Simulation summary

When PH3 on the bare IrO2(110) surface (molecular adsorption, coverage 0.83 nm⁻²) is calculated with RPBE (remark: the thin slab distorts; at best metastable, as a reacted form is lower in r2SCAN+rVV10), the shortest bond from adsorbate P to surface Ir is 2.28 Å.